[GGA-PBEsol] CdHg2Zn3Se6 (Pmm2), neutral Hg vacancy (site 2 of 2), 24-atom cell, from the pure elements: energy of formation = 2.35 eV